Task: estimate the DFT (PBEsol) result for Pt5Zn (Cmmm) (remark: without LO-TO splitting).
Answer: highest phonon wavenumber at q = 0 (without LO–TO splitting) 196 cm^-1

Q: What does DFT (PBEsol) give for SnBe2SiP4 (I-4) (under biaxial strain of +1% in the (001) plane) (remark: without LO-TO splitting)?
A: The highest phonon wavenumber at q = 0 (without LO–TO splitting) is 609 cm^-1.

Q: What does r2SCAN meta-GGA give for L12 Pt3Hf (remark: without LO-TO splitting)?
A: The highest phonon wavenumber at q = 0 (without LO–TO splitting) is 165 cm^-1.

Task: estimate the r2SCAN meta-GGA result for KBr2 (C2/m) (under biaxial strain of +1.5% in the (100) plane) (remark: without LO-TO splitting).
Answer: highest phonon wavenumber at q = 0 (without LO–TO splitting) 200 cm^-1